formula, case, method, remark, Mo 3d5/2 core-level binding energy relative to E_F (calibrated against one experimental peak) [eV], Mo 3d5/2 chemical shift referenced to the substrate's own Mo 3d5/2 line [eV], ΔBE_initial(Mo 3d5/2) vs. substrate peak [eV], final-state contribution to the Mo 3d5/2 core-level shift relative to the substrate peak [eV]
bare (110)-oriented molybdenum surface, "surface Mo atom (bonded to 10 Mo, and to Ti and Br of the adsorbate; 0.1 Å below the adsorbate-free surface's top heavy atom; one of 2 alike) beside intact adsorbed TiBr4, at a coverage of 0.89/nm²", r2SCAN ΔSCF on r2SCAN+rVV10 geometries, "its lab check passed, but had no case like this; partly dissociated, with a bond stretched by over 18%; at best metastable, as a reacted form is lower", 227.46, -0.44, -0.39, -0.05